[PBEsol] KHgN3O6 (space group No. 146): CBM effective mass = 0.45 m_e
[HLE17] Cd3GeO4 (space group No. 1): CBM effective mass = 0.38 m_e
[r2SCAN+rVV10] ZnMn2TiO6 (space group No. 146), +0.75% biaxial strain in the (0001) plane (remark: doubtful): CBM effective mass = 2.26 m_e
[PBEsol] CuBSSe (space group No. 9), +1.6% biaxial strain in the (100) plane: CBM effective mass = 0.43 m_e
[r²SCAN] KRhSe2 (space group R-3m), -1% uniaxial strain along [0001]: CBM effective mass = 0.34 m_e
[r2SCAN+D3(BJ)] La2GeCl2 (space group R-3m), +0.8% biaxial strain in the (0001) plane: CBM effective mass = 0.44 m_e
[vdW-DF-cx] GeF4 (space group No. 15), +3% biaxial strain in the (010) plane: CBM effective mass = 0.82 m_e
[rev-vdW-DF2] HfSn2SSe5 (space group No. 156), -1.5% uniaxial strain along [1-100]: CBM effective mass = 0.39 m_e
[r²SCAN] Al5GaN5As (space group No. 1), +1.2% biaxial strain in the (001) plane: CBM effective mass = 0.26 m_e
[PBEsol] Ba2SrSn3O9 (space group P4/mmm): CBM effective mass = 0.17 m_e
[r²SCAN] ordered In0.5Al0.5N (space group No. 26): CBM effective mass = 0.20 m_e
[rev-vdW-DF2] Sn2O3H2 (space group No. 148): CBM effective mass = 0.31 m_e
[r2SCAN+rVV10] C22H14N2 (space group P21/c), at 2 GPa: CBM effective mass = 1.30 m_e
[rMS-RPBEl] PbInAlF6 (space group No. 149) (remark: doubtful: it relaxed to a cell whose proportions differ from the given one's by over 8%): CBM effective mass = 1.97 m_e
[PBEsol] ScAl3BN5 (space group No. 8), on the lattice of GaAl3BN5: CBM effective mass = 0.54 m_e
[r2SCAN+D3(BJ)] SiGeSb2Se6 (space group R-3), R-3 order with 100% unlike pairs: CBM effective mass = 0.15 m_e